Simulation summary

compound, case, method, surface energy [J/m²]
zircon-type ZrSiO4, "(110) face, d_slab = 7.0 Å", MACE-MPA-0+D3(BJ) (machine-learned potential), 1.45